{"compound": "Li7KO4", "space_group": "P-43m", "method": "HSE06", "remark": "doubtful: the cell and its end members may not have kept one structure", "energy of mixing from Li2O and K2O in the Fm-3m structure [meV/atom]": 233.1}